Computed values

Compound & Symmetry & Method & Result \\
\hline
MnNa$_{2}$Se$_{2}$ & No. 72 & r2SCAN+rVV10 & formation enthalpy -1.17 eV per atom \\
MgY$_{3}$H$_{4}$ & No. 164 & PBE & magnetization M 0.00 μB/atom \\